Calculated properties

With MEAM (force field), we obtain for CuZr (space group Pm-3m, no. 221) (+1.5% [111] uniaxial strain) a cell volume per atom of 17.4 Å³/atom. With rSCAN, we obtain for Ru₃PtNi₂ (space group Pmma, no. 51) (same cell size and shape as Fe₃PtNi₂) a calculated band gap Eg of 0.00 eV. With r2SCAN+rVV10, we obtain for C4H24Cl2N8NiO8S4 (space group P-1) (remark: doubtful) an average electron effective mass of 9.00 m_0. Calculations on PbCdSe₂ (space group P3m1, no. 156) with rSCAN yield an E_f of -0.57 eV per atom. Calculations on UFe₄C₄ (space group I4/m, no. 87) with DFT (r2SCAN) (remark: doubtful; without LO-TO splitting) yield a highest optical phonon frequency at Γ of 654 1/cm. Calculations on PtAu₂Ag₄ (space group Cmmm, no. 65) with DFT (r2SCAN) yield a cell volume per atom of 17.3 Å³/atom. Calculations on tetragonal CHN (space group I4mm) (at 0.5 GPa) with HSE06+D3 yield a cell volume per atom of 13.0 Å³/atom. Calculations on UCo₅Si₃ (space group P4/mmm, no. 123) (under biaxial strain of +2.25% in the (001) plane, other dimensions fixed) with DFT (PBEsol) (remark: doubtful: a control may not isolate what it is meant to, or may not be quite as described) yield a density of states N(E) averaged over approximately EF ± 0.2 eV of 1.552 states/eV per atom and a largest local spin magnetic moment μ_spin of 1.450 Bohr magnetons.